Computed values

[r²SCAN+rVV10 with HSE06 band edges] Ag (111)/K3P (10-10) Schottky contact, fit 2 (remark: this method failed a lab check: a barrier's change between two metals on one substrate): Ec − EF at the interface = 0.465 eV, EF − Ev at the interface = 0.408 eV
[r²SCAN with HSE06 band edges] K in contact with InP (110) (remark: this method failed a lab check: a barrier's change between two contacts on one III–V crystal; this method failed a lab check: a barrier's change between two nitrides or other such compounds on Si or Ge): Ec − EF at the interface = 0.216 eV, EF − Ev at the interface = 1.12 eV
[r²SCAN+rVV10 with HSE06 band edges] P-3m1 Sb2Te(0001) on P-4m2 Ga2AsP(001) [zincblende (100)], fit 4 (remark: this method failed a lab check: a barrier's change between two metals on one substrate): Ec − EF at the interface = 1.52 eV, EF − Ev at the interface = 0.241 eV
[r²SCAN+rVV10 with HSE06 band edges] CoPt (001)/SnSe (010) [Cmcm] Schottky contact (remark: this method failed a lab check: a barrier's change between two metals on one substrate): Ec − EF at the interface = 0.120 eV, EF − Ev at the interface = 0.369 eV
[r²SCAN+rVV10 with HSE06 band edges] Pt (111)/GaPO4 (10-10) Schottky contact, fit 3 (remark: this method failed a lab check: a barrier's change between two metals on one substrate): Ec − EF at the interface = 1.95 eV, EF − Ev at the interface = 4.77 eV
[r²SCAN+rVV10 with HSE06 band edges] 1L-α-In2Se3 (tetrahedral In down)/RhTe2 interface (remark: this method failed a lab check: a barrier's change between two contacts, against spectra): Ec − EF at the interface = 0.975 eV, EF − Ev at the interface = 0.563 eV
[r²SCAN+rVV10 with HSE06 band edges] Ni3Se2 (10-11)/AgLaOS (102) Schottky contact (remark: this method failed a lab check: a barrier's change between two metals on one substrate): Ec − EF at the interface = 1.16 eV, EF − Ev at the interface = 1.24 eV
[r²SCAN with HSE06 band edges] Hf in contact with Si (111): Ec − EF at the interface = 0.310 eV, EF − Ev at the interface = 0.809 eV [observed: Hf on Si: Schottky barrier for electrons 0.58 eV (300 K), Schottky barrier for holes 0.9 eV (p-type)]
[r²SCAN+rVV10 with HSE06 band edges] Ta2Ni (101)/SrN6 (011) Schottky contact (remark: this method failed a lab check: a barrier's change between two metals on one substrate): Ec − EF at the interface = 1.46 eV, EF − Ev at the interface = 3.46 eV
[r²SCAN+rVV10 with HSE06 band edges] 1L-MoSe2/Ca2N interface (remark: this method failed a lab check: a barrier's change between two contacts, against spectra): Ec − EF at the interface = 0.534 eV, EF − Ev at the interface = 1.27 eV
[r²SCAN+rVV10 with HSE06 band edges] BaNb4O6 (001)/LaOCl (001) Schottky contact (remark: this method failed a lab check: a barrier's change between two metals on one substrate): Ec − EF at the interface = 0.442 eV, EF − Ev at the interface = 5.16 eV
[r²SCAN+rVV10 with HSE06 band edges] monolayer WS2 on Hf(10-10) (remark: the sheet didn't stay whole; this method failed a lab check: a barrier's change between two contacts, against spectra): Ec − EF at the interface = 1.22 eV, EF − Ev at the interface = 0.845 eV
[r²SCAN+rVV10 with HSE06 band edges] Bi (0001)/hexagonal BN (0001) Schottky contact (remark: this method failed a lab check: a barrier's change between two metals on one substrate): Ec − EF at the interface = 2.70 eV, EF − Ev at the interface = 2.81 eV
[r²SCAN+rVV10 with HSE06 band edges] 1L-PtSe2/Cu3Au (111) interface (remark: this method failed a lab check: a barrier's change between two contacts, against spectra): Ec − EF at the interface = 0.837 eV, EF − Ev at the interface = 0.904 eV
[r²SCAN+rVV10 with HSE06 band edges] Co2FeAl (100)/ZnGa2O4 (100) Schottky contact (remark: this method failed a lab check: a barrier's change between two metals on one substrate): Ec − EF at the interface = 1.14 eV, EF − Ev at the interface = 3.28 eV
[r²SCAN+rVV10 with HSE06 band edges] Fm-3m ScAs(100) on P212121 BaSiO3(001) (remark: this method failed a lab check: a barrier's change between two metals on one substrate): Ec − EF at the interface = 1.69 eV, EF − Ev at the interface = 4.77 eV
[r²SCAN+rVV10 with HSE06 band edges] Nb3B4 (001)/triclinic HfZrO4 (001) [baddeleyite (001)] Schottky contact (remark: this method failed a lab check: a barrier's change between two metals on one substrate): Ec − EF at the interface = 1.33 eV, EF − Ev at the interface = 4.04 eV
[r²SCAN+rVV10 with HSE06 band edges] Im-3m W(100) on Cmcm InBr(010) (remark: this method failed a lab check: a barrier's change between two metals on one substrate): Ec − EF at the interface = -0.144 eV, EF − Ev at the interface = 1.45 eV
[r²SCAN+rVV10 with HSE06 band edges] P63/mmc MnSb(10-10) on Fm-3m NaBr(100), fit 2 (remark: this method failed a lab check: a barrier's change between two metals on one substrate): Ec − EF at the interface = 2.94 eV, EF − Ev at the interface = 2.40 eV
[r²SCAN+rVV10 with HSE06 band edges] Nb3Si2 (100)/KTbS2 (0001) Schottky contact (remark: this method failed a lab check: a barrier's change between two metals on one substrate; 4f levels left out): Ec − EF at the interface = 0.505 eV, EF − Ev at the interface = 2.64 eV
[r²SCAN+rVV10 with HSE06 band edges] Al (110)/RuSb2 (010) Schottky contact, fit 3 (remark: this method failed a lab check: a barrier's change between two metals on one substrate): Ec − EF at the interface = -0.117 eV, EF − Ev at the interface = 0.638 eV
[r²SCAN+rVV10 with HSE06 band edges] Fm-3m Fe3Al(111) on P63/mmc InSe(0001) (remark: this method failed a lab check: a barrier's change between two metals on one substrate): Ec − EF at the interface = 0.829 eV, EF − Ev at the interface = 0.293 eV
[r²SCAN+rVV10 with HSE06 band edges] HfSi2 (010)/tetragonal HfO2 (001) Schottky contact (remark: this method failed a lab check: a barrier's change between two metals on one substrate): Ec − EF at the interface = 0.833 eV, EF − Ev at the interface = 5.47 eV
[r²SCAN+rVV10 with HSE06 band edges] 1L-GaS/NiTe2 interface (remark: this method failed a lab check: a barrier's change between two contacts, against spectra): Ec − EF at the interface = 0.984 eV, EF − Ev at the interface = 2.29 eV